Simulation summary

| Compound | Space group | Case | Method | Remark | Energy ΔE above the bulk crystal at T = 0 K with Ta metal as the reservoir for atoms in excess of stoichiometry [eV/atom] | Surface energy per nominal area at 0 K (excess atoms referenced to Ta metal) [J/m²] |
|---|---|---|---|---|---|---|
| hexagonal tantalum(III) nitride | P-6m2 | self-supporting film (orientation (0001), thickness 1.88 nm), 13-layer slab, Ta-terminated on both sides | DFT (r2SCAN) | not checked against measurements; magnetic here, unlike the bulk, perhaps spuriously | 0.240 | 3.34 |